compound, space group, case, functional, remark, V/N [Å3/atom]
tetragonal CrMn₂Ni, P4/mmm, -0.75% uniaxial strain along [100], DFT-r2SCAN, doubtful, 13.1
orthorhombic AuPZr₂, Amm2, -, AM05, -, 18.3